Simulation summary

hydroxylated monoclinic HfO2(-111) surface (2.3 terminal OH/nm², 2.3 bridging OH/nm²), intact adsorbed Hf(OtBu)4, adsorbed at a surface density of 0.57 × 10¹⁴ per cm²
functional: r2SCAN on r2SCAN+rVV10 geometries
change in the vacuum energy level from the adsorbate-free to the adsorbate-covered surface: -0.67 eV

(101) surface of α-cristobalite SiO2 bearing 2.4 trimethylsiloxy and 2.4 OH groups per square nanometer, intact adsorbed tBuCOOH, adsorbed at a surface density of 0.61 × 10¹⁴ per cm²
functional: r2SCAN on r2SCAN+rVV10 geometries
remark: one of several forms of this termination; at best metastable, as a reacted form is lower
change in the vacuum energy level from the adsorbate-free to the adsorbate-covered surface: -0.15 eV